First-principles data

Hf4CO [P2_1/c, #14], interstitial selenium (Se_i) by DFT (r2SCAN) => Se–host binding energy for a single guest atom -0.32 eV, excess volume of the cell with one added Se atom over the pristine cell 17.9 Å^3, change in total cell magnetisation on addition of one selenium atom 0.00 Bohr magnetons
MnGeN2 [Pna21], interstitial Se by DFT (r2SCAN) (remark: with the framework broken) => Se–host binding energy for a single guest atom -4.58 eV